Calculated properties

At the HSE level, (H3O)Al(H5O2)F5·2H2O (Pc) shows an optical permittivity ε_opt of 1.98, an index of refraction of 1.41, a refractive index anisotropy (Δn) of 0.042, a sub-bandgap reflectance of 0.029 and an electronic polarizability of 10.7 Å³ per formula unit. According to r²SCAN, BaPtTeO6 (P312) (at 600 K) has an upper cut-off frequency enclosing 50% of the integrated spectral thermal conductivity κ(ω) for 100 nm grains of 77 cm⁻¹ and an upper cut-off frequency enclosing 90% of the integrated spectral thermal conductivity κ(ω) for 100 nm grains of 215 cm⁻¹. At the r²SCAN+rVV10 level, FeO₆Pd₂ (P3̄1m, trigonal) shows a Fe-projected ⟨ωph⟩ of 259 cm⁻¹, a Pd-projected ⟨ωph⟩ of 258 cm⁻¹ and an O-projected ⟨ωph⟩ of 461 cm⁻¹. At the r²SCAN level, AgB₃O₅ (Pna2₁, orthorhombic) shows an E_form of -2.18 eV atom⁻¹. According to r²SCAN, CuScSe₄Zr (Imma, orthorhombic) (T/K = 600) has a cubic-to-harmonic force ratio in percent at classical thermal displacements of 29, a percentage of the inverse lifetime of heat-carrying phonons due to four-phonon collisions of 13 and a percentage of κ_lat carried by phonon coherences of 15. According to r²SCAN, Cu₂La₂O₂SeTe (P4mm, tetragonal) has a static relative permittivity of 19.6. At the r²SCAN+SOC level, ordered HgGeAs₀.₅P₁.₅ (C2, monoclinic) (remark: The undoped crystal's own electrons and holes change the coefficient by 10 μV/K or more up to 10¹⁸ per cm³ at 300 K, up to 10¹⁹ at 600 K and up to 10¹⁹ at 900 K, and the second set's often at heavier doping and lower temperature too. Those values, of which some even have their sign reversed, hang on the gap, and on giving electrons and holes the same relaxation time. r2SCAN usually makes a gap too narrow. HSE06 gives these bands a gap of 0.49 eV) shows an intrinsic carrier concentration at 300 K of 9e+16 per cm³, an intrinsic carrier concentration at 600 K of 8.5e+17 per cm³ and an intrinsic carrier concentration at 900 K of 3e+18 per cm³. According to r²SCAN, purple plague (Al₂Au) has a wavenumber of the most intense Raman band of 258 cm⁻¹.